crystal & system & method & remark & E$_{rem}$, lowest value among the sites found, any ligands sourced from the surface [eV] \\
\hline
Ge(110), with one H on each top Ge atom & removal of one surface atom as GeH(g), 1.36 nm² cell & RPBE//r2SCAN+rVV10 & not checked against measurements; an upper bound & 4.00 \\
pristine (2×2) adatom–rest-atom Si(111) slab after HF adsorption at 5.9 per nm² & removal of one surface atom as SiF2(g), 1.53 nm² supercell & RPBE//r2SCAN+rVV10 & not checked against measurements; a rebuilt layer, which a real surface needn't reach; an upper bound & 1.59 \\
4H-SiC(0001) with a full H monolayer on the surface Si atoms, after 9.2 nm⁻² of the H have been replaced by Cl & removal of one surface atom as CCl4(g), 0.98 nm² supercell & HSE06//r2SCAN+rVV10 & not checked against measurements; a rebuilt layer, which a real surface needn't reach; an upper bound; on the hexagonally stacked one of this polytype's two terraces & 11.99 \\